Simulation summary

Na3Bi [P-3c1], (10-10) surface, 13.5 Å film | HSE12s+SOC | work function: 3.43 eV
CaCu4Zn4 [I4/m], (101) surface, 3.8 Å film | DFT-PBEsol | work function: 4.03 eV
(10-10)-oriented NiPd2Sc3 surface [P-3m1, trigonal], 7.9 Å film | r²SCAN+rVV10 | work function: 3.40 eV
YRh2Zn2 [P4/mbm], (100) surface, 10.8 Å film | HISS | work function: 4.36 eV